First-principles data

PBE0-D3(BJ)/SMD//B3LYP-D4 predicts that the aqueous cleavage of the Hf-O bond of Hf(OH)3-OZr(OH)3 (a cluster model of doped or mixed HfO2) by F⁻ (3 additional explicit waters, etchant concentration 1 mol/L, via initial coordination of the entering group to the metal) (remark: this method missed its lab check; the change with temperature is unreliable; the metal has fewer neighbors than in many solids, so may react far more easily than its film; the metal may hold too few waters; ωB97M-V's barriers on metals are below measured ones; forms with a further bridge, which can be much lower, were left out) has a lg(k/s⁻¹) per bond from Eyring theory at 80 °C and c(etchant) = 1 mol/L of 4.7.
LC-ωPBE-D3(BJ)/SMD//B3LYP-D4 predicts that the aqueous cleavage of the Si-N bond of Si(NH2)2F-NHSiH3 (a cluster model of silicon nitride) by water (helped by acetic acid) (associative pathway, 3 additional explicit waters, etchant concentration 1 mol/L) (remark: this method missed its lab check; the change with temperature is unreliable; probably overstates the barrier, as another protonated group would leave first; ωB97M-V's Si-N barriers are far below those from measured etch rates) has a lg(k/s⁻¹) per bond from Eyring theory at 80 °C and c(etchant) = 1 mol/L of 7.3.
ωB97M-V/C-PCM//B3LYP-D4 predicts that HF-mediated Si–O bond cleavage of SiH3-OH in water (associative pathway, 3 additional explicit waters, etchant concentration 1 mol/L) (remark: this method missed its lab check; the change with temperature is unreliable) has a lg(k/s⁻¹) per bond from Eyring theory at 80 °C and c(etchant) = 1 mol/L of 2.6.
ωB97M-V/C-PCM//B3LYP-D4 predicts that the silicon nitride wet-etch step in which H2O cleaves the Si-N bond of the model cluster Si(NHSiH3)(NH2)2-NHSiH3 in aqueous solution (extra explicit H2O: 3, medium: pure water, mechanism: associative) (remark: this method missed its lab check; the change with temperature is unreliable; ωB97M-V's Si-N barriers are far below those from measured etch rates) has a log10 of the per-bond transition state theory rate in s⁻¹ at 80 °C in pure H2O of -1.0 and a log10 of the per-bond transition state theory rate in s⁻¹ at 160 °C in pure H2O of -0.1.
DLPNO-CCSD(T)/CBS//B3LYP-D4 plus ωB97M-V/SMD solvation gives aqueous Si-N bond scission in SiF3-NHSiH3 (a cluster representing silicon nitride) by HF in the presence of H3O⁺ (1 M pre-complexed etchant, +3 explicit H2O, associative route) (remark: this method missed its lab check; the change with temperature is unreliable; rough, as its top isn't a saddle; ωB97M-V's Si-N barriers are far below those from measured etch rates) a log10 k (Eyring, per bond, k in s⁻¹, 80 °C, 1 M preassociated etchant) of 5.6.
LC-ωPBE-D3(BJ)/SMD//B3LYP-D4 gives the aqueous oxidation of the Si-Ge bond of Si(GeH3)(OH)2-GeH3 (a cluster model of SiGe) by H2O2 with H3O⁺ (3 further explicit waters, etchant at 1 mol/L, its parts already together, multistep oxidation) (remark: this method missed its lab check; the change with temperature is unreliable; ωB97M-V's barriers for Ge and SiGe are far above those from measured etch rates) a log10 k (Eyring, per bond, k in s⁻¹, 80 °C, 1 M preassociated etchant) of -2.7.
r²SCAN-D4/SMD//B3LYP-D4 predicts that the aqueous reaction of OH⁻ and N(CH3)4⁺ with Si(NHSiH3)2(OH)-NHSiH3 (a model cluster for Si3N4) that breaks the Si–N bond (1 M pre-complexed etchant, +3 explicit H2O, associative route) (remark: this method missed its lab check; the change with temperature is unreliable; ωB97M-V's Si-N barriers are far below those from measured etch rates) has a log10 k (Eyring, per bond, k in s⁻¹, 80 °C, 1 M preassociated etchant) of 4.1.
LC-ωPBE-D3(BJ)/SMD//B3LYP-D4 predicts that Si–O bond scission in Si(OSiH3)3-OH, a molecular model of SiO2, via acidic hydrolysis with H3O⁺ in water (associative pathway, 3 additional explicit waters, etchant concentration 1 mol/L) (remark: this method missed its lab check; the change with temperature is unreliable; probably too high, as the hydronium must stay beside the bond) has a lg(k/s⁻¹) per bond from Eyring theory at 80 °C and c(etchant) = 1 mol/L of -0.3 and a lg(k/s⁻¹) per bond from Eyring theory at 160 °C and c(etchant) = 1 mol/L of 0.4.
r²SCAN-D4/SMD//B3LYP-D4 gives the aqueous cleavage of the Si-C bond of Si(OH)3-CH3 (a cluster model of a low-k organosilicate) by two HF (3 further explicit waters, etchant at 1 mol/L, its parts already together, associative path) (remark: this method missed its lab check; the change with temperature is unreliable) a log10 k (Eyring, per bond, k in s⁻¹, 80 °C, 1 M preassociated etchant) of -10.6.
LC-ωPBE-D3(BJ)/SMD//B3LYP-D4 predicts that the aqueous cleavage of the Si-Si bond of SiH(GeH3)(SiH3)-SiH3 (a cluster model of SiGe) by F⁻ (3 further explicit waters, etchant at 1 mol/L, associative path) (remark: this method missed its lab check; the change with temperature is unreliable) has a lg(k/s⁻¹) per bond from Eyring theory at 80 °C and c(etchant) = 1 mol/L of -8.2.
r²SCAN-D4/SMD//B3LYP-D4 predicts that the aqueous oxidation of the Ge-Ge bond of GeH2(GeH3)-GeH3 (a cluster model of germanium) by peracetic acid with HF (3 further explicit waters, etchant at 1 mol/L, its parts already together, one-step oxidation) (remark: this method missed its lab check; the change with temperature is unreliable; B3LYP-D4 and ωB97M-V disagree, so the saddle may be misplaced; ωB97M-V's barriers for Ge and SiGe are far above those from measured etch rates) has a log10 k (Eyring, per bond, k in s⁻¹, 80 °C, 1 M preassociated etchant) of -1.6.
ωB97M-V/C-PCM//B3LYP-D4 predicts that the aqueous cleavage of the P-O bond of [PH(O)2-OCH2CH3]⁻ by acid hydrolysis with H3O⁺ (with 3 extra water molecules treated explicitly, 1 mol L⁻¹ etchant, direct pathway involving no adduct) (remark: this method missed its lab check; the change with temperature is unreliable) has a lg(k/s⁻¹) per bond from Eyring theory at 80 °C and c(etchant) = 1 mol/L of -1.9 and a lg(k/s⁻¹) per bond from Eyring theory at 160 °C and c(etchant) = 1 mol/L of -0.4.
r²SCAN-D4/SMD//B3LYP-D4 predicts that aqueous H2O2/H3O⁺ oxidation of the In-As bond in the InAs model cluster In(OH)2(H2O)-AsH2 (3 additional explicit water molecules, 1 M preassociated etchant, stepwise oxidation) (remark: this method missed its lab check; the change with temperature is unreliable; B3LYP-D4 and ωB97M-V disagree, so the saddle may be misplaced; the metal has fewer neighbors than in many solids, so may react far more easily than its film; the metal may hold too few waters; ωB97M-V's barriers on metals are below measured ones) has a log10 k (Eyring, per bond, k in s⁻¹, 80 °C, 1 M preassociated etchant) of 2.4.
ωB97M-V/C-PCM//B3LYP-D4 predicts that Si–O bond cleavage in Si(OH)2F-OSiH3 (SiO2 cluster model) by acetic acid in aqueous solution (associative pathway, 3 additional explicit waters, etchant concentration 1 mol/L) (remark: this method missed its lab check; the change with temperature is unreliable) has a lg(k/s⁻¹) per bond from Eyring theory at 80 °C and c(etchant) = 1 mol/L of -0.4.
PBE0-D3(BJ)/SMD//B3LYP-D4 predicts that Sn–O hydrolysis (cluster: Sn(OH)3-OSn(OH)3, model for: SnO2, reagent and solvent: water) (+4 explicit H2O, pure H2O, hydrolysis) (remark: this method missed its lab check; the change with temperature is unreliable; the metal has fewer neighbors than in many solids, so may react far more easily than its film; the metal may hold too few waters; ωB97M-V's barriers on metals are below measured ones; forms with a further bridge, which can be much lower, were left out) has a log10 of the per-bond transition state theory rate in s⁻¹ at 80 °C in pure H2O of 7.0 and a log10 of the per-bond transition state theory rate in s⁻¹ at 160 °C in pure H2O of 8.0.
r²SCAN-D4/SMD//B3LYP-D4 predicts that the cleavage of the In–O bond by H2SO4 in water for the In(OH)2(H2O)-OIn(OH)2(H2O) cluster model of In2O3 (via initial addition of the incoming ligand to the metal, 1 M etchant as a preformed complex, 3 added explicit waters) (remark: this method missed its lab check; the change with temperature is unreliable; the metal has fewer neighbors than in many solids, so may react far more easily than its film; the metal may hold too few waters; ωB97M-V's barriers on metals are below measured ones; forms with a further bridge, which can be much lower, were left out) has a log10 k (Eyring, per bond, k in s⁻¹, 80 °C, 1 M preassociated etchant) of 4.7 and a log10 k (Eyring, per bond, k in s⁻¹, 160 °C, 1 M preassociated etchant) of 6.1.